Computed values

Calculations on BaCaFeN2 (C2/m, no. 12) with r²SCAN (remark: without LO-TO splitting) yield a highest optical phonon frequency at Γ of 612 cm-1.

Calculations on La2OS2 (P2_1/c, no. 14) with r²SCAN (remark: without LO-TO splitting) yield a highest optical phonon frequency at Γ of 440 cm-1.

Calculations on Sm2SiO4Te (Pbcm, no. 57) with r²SCAN (remark: without LO-TO splitting) yield a highest optical phonon frequency at Γ of 945 cm-1.

With r2SCAN+rVV10, we obtain for Ba2Hf3S8 (C2/m) (remark: without LO-TO splitting) a highest optical phonon frequency at Γ of 360 cm-1.